Calculated properties

When tetragonal intermetallic Zr2InGa2 (No. 127) is calculated with DFT-r2SCAN, the electronic DOS in a window of about ±0.4 eV centered on the Fermi energy is 0.447 states/eV per atom.
We ran DFT-PBEsol on a neutral native N interstitial in trigonal yttrium aluminum nitride Y9Al3N2 (No. 164) (supercell of 28 atoms) and found that its electronic DOS in a window of about ±0.4 eV centered on the Fermi energy is 0.509 states/eV per atom.